Formula; System; Functional; Remark; Result
a-SiO2 (4.1 OH/nm²); "reaction [C6H5O3P]H* + MoO2Cl2 → [C6H5O3P]MoO2Cl* + HCl at a full inhibitor layer of phenylphosphonic acid (bound by PhPO3H2 + OH* → PC6H6O3* + H2O; 3.4 per nm²), supercell area 1.45 nm², p_gas = 10 Pa"; transition-state theory on HSE06-D3(BJ)//r2SCAN+rVV10; "not checked against measurements; one patch of a glass that a learned potential made; the slab has a lower form; with estimated vibrations"; "E_a(from adsorbed state, 400 °C) in the Arrhenius rate law 1.33 eV; log10 of the first-order rate constant for reaction of the adsorbed species, in s⁻¹, at 400 °C 3.3; log10 of the reaction probability at 400 °C -6.2"
Si3N4 (amorphous, 4.3 F and 4.3 NH per nm² of surface); reaction N-H* + Hf(MeCp)2Me(OMe) → N-Hf(MeCp)2Me* + MeOH (Hf(MeCp)2Me(OMe) = methoxo(methyl)bis(methylcyclopentadienyl)hafnium), supercell area 1.16 nm², p_gas = 10 Pa; transition-state theory on r2SCAN+rVV10; "this method missed its lab check on sticking probabilities; its edge-sharing tetrahedra may be unusually reactive; one patch of a glass that a learned potential made; the slab has a lower form; with estimated vibrations"; "E_a(from adsorbed state, 250 °C) in the Arrhenius rate law 1.14 eV; log10 A (s⁻¹), reaction from the adsorbed state, 250 °C 11.4; log10 of the first-order rate constant for reaction of the adsorbed species, in s⁻¹, at 250 °C 0.4; log10 of the back-reaction rate constant in s⁻¹ at 250 °C 6.3; log10 of the reaction probability at 250 °C -9.8"